Simulation summary

## Au in Fm-3m
revPBE results
N(E) within ~0.2 eV of EF: 0.295 states/eV per atom
average band velocity magnitude at EF: 13.26 10⁵ m/s

## β′-MgAg, (001) biaxial strain, ε∥ = +3%, ε⊥ = 0
PBE results
N(E) within ~0.2 eV of EF: 0.292 states/eV per atom
average band velocity magnitude at EF: 12.45 10⁵ m/s
total energy per atom referenced to zero strain: 12.46 meV per atom
⟨σ∥⟩ (tension positive): 3.582 GPa